The (11-20) surface of KLaS2 (space group R-3m) (10.6 Å film) was studied in r2SCAN+D3(BJ)-ATM, where its E<sub>vac</sub> − E<sub>VBM</sub> equals 4.5 eV.
Within HSE12s, a 2D form of Li<sub>2</sub>PtBr<sub>6</sub> (space group P-31m, trigonal) (1 layer) is found to have an E<sub>vac</sub> − E<sub>VBM</sub> of 8.1 eV.